DFT results

Calculations on In₃ClF₂ (P4/nmm, No. 129) with HSE06 with spin-orbit coupling where it matters, averaged at 300 K yield a mean hole mass in HSE06 of 2.93 mₑ.